First-principles data

Calculations on Sn2Co4LuLa3 (space group No. 38) with PBEsol yield a ΔEf of -0.32 eV per atom.
Calculations on FeZr5 (space group No. 12) with EAM (force field) yield a bulk elastic modulus of 109 GPa.
Calculations on Au6CeSi2 (space group No. 123) with r²SCAN yield a net magnetic moment μ of 0.10 μB per atom.
With HSE06+D3(BJ), we obtain for C6H9GaF3NO (space group No. 14) a ΔEf of -0.71 eV per atom.
Calculations on C14H12F4Br2N2 (space group No. 14) with HSE06+D3 yield a calculated E_gap of 4.63 eV.
With LDA (VWN), we obtain for Sn2Pt3NiLa4 (space group No. 8) (+2% biaxial strain in the (010) plane) a DOS within ~0.2 eV of EF of 0.675 states/eV per atom.
Calculations on MnSnSe4 (space group P2/m) (spins parallel) with r2SCAN+rVV10 yield a net magnetic moment μ of 0.49 μB per atom.
With HSE06, we obtain for Al4In2P3Sb3 (space group No. 156) a calculated E_gap of 0.28 eV.
Calculations on Al4InP2Sb3 (space group Imm2) with HSE06 yield a longest Al bond length in the first coordination shell of 2.674 Å.
Calculations on Ti4SrBa5O14 (space group No. 38) (+1% uniaxial strain along [001]) with HSE06 yield a calculated direct gap Eg,dir of 3.376 eV.
With CHGNet 0.3.0+D3(BJ) (machine-learned potential), we obtain for Sr2Ca2SiGe (space group Imma) (+1.5% biaxial strain in the (001) plane) (remark: doubtful: it relaxed to a cell whose proportions differ from the given one's by over 8%) a strain energy of 1.805 meV atom⁻¹ and a mean in-plane normal stress in the tension-positive convention of 0.609 GPa.
Calculations on Ta3MoO8 (space group I4/mmm) with SevenNet-l3i5 (machine-learned potential) (remark: doubtful: the cell's symmetry or starting geometry may have kept it from a lower structure) yield a bulk elastic modulus of 277 GPa.
With SOGGA, we obtain for Zn2Hg2S3Te (space group No. 160) (-0.5% biaxial strain in the (11-20) plane) an average volume per atom of 23.8 Å^3/atom.
Calculations on Ag2Sr2PSb (space group No. 187) (at 1 GPa) with r²SCAN yield a calculated E_gap of 0.00 eV.
With PBEsol, we obtain for Ba2MnWO6 (space group I4/mmm) (remark: not the ground state) a ΔEf of -2.53 eV per atom.
Calculations on InRuGd2 (space group No. 185) with PBE+U yield a cell length a of 8.369 Å and a c lattice constant of 9.566 Å.
Calculations on Sr10N4SeS3 (space group P1) with HSE06 yield an elastic Debye temperature θD of 284.3 K.
Calculations on Bi3Zn4Cs (space group No. 123) with r²SCAN (remark: doubtful) yield a DOS within ~0.2 eV of EF of 0.111 states/eV per atom.
With DD-RSH-CAM, we obtain for AgH4WNSe4 (space group I-4) (on the lattice of AgH4WNS4) an onset of the high-absorption region (α ≥ 10/μm) of 2.325 eV, an optical reflectance for 589 nm light of 30.66 %, a refractive index at 589 nm of 3.482, an extinction coefficient k at 589 nm of 0.007, a refractive index at 193 nm of 1.825 and an extinction coefficient k at 193 nm of 1.401.
Calculations on BeLi2SiTe4 (space group No. 1) with SG4 yield a calculated E_gap of 0.52 eV.
With HSE06, we obtain for CrNa3H6 (space group No. 12) (-1.5% biaxial strain in the (001) plane) a calculated E_gap of 4.45 eV.
Calculations on Al3Cu3MoNb (space group No. 25) with r²SCAN yield a cell length a of 3.795 Å, a cell parameter along the b axis of 3.908 Å, a c lattice constant of 7.668 Å, a density of 6.722 g/cm3, a mean distance to the closest neighbouring atom of 2.623 Å and a min. Al–1NN distance of 2.552 Å.
Calculations on Mn3V6TiZr2 (space group No. 71) (+0.5% uniaxial strain along [001]) with HSE06 yield a DOS within ~0.4 eV of EF of 0.659 states/eV per atom, a strain energy of 0.307 meV atom⁻¹ and a uniaxial stress (tension positive) of 1.378 GPa.
Calculations on SnH3BCl5NSi (space group No. 11) with B3LYP yield a calculated E_gap of 6.59 eV.